Compound & Symmetry & System & Functional & Remark & Result & expt. \\
\hline
cinnabar-type HgSe & P3221 & at 2 GPa & r²SCAN+D3(BJ) & - & computed band gap 0.84 eV & HgSe (F-43m) at ambient pressure: band gap 0.0 eV (zero-gap material) \\
ordered SrCuCrTe0.5S2.5 & Pm & with the lattice vectors of Ba2Cu2Cr2TeS5 & r2SCAN & - & mean distance to the closest neighbouring atom 2.528 Å; average distance from the Sr site to the atoms in its nearest-neighbour shell 3.322 Å & - \\
zincblende AlAs & F-43m & -3% (001) biaxial strain & PBEsol & - & static dielectric constant κ 11.4 & unstrained AlAs (zincblende, F-43m): static permittivity 10.1 (298 K) \\
InBi2Se4 & R-3m & - & HSE06 & doubtful: it includes the strain energy of another functional's geometry & ΔEf -0.37 eV per atom & - \\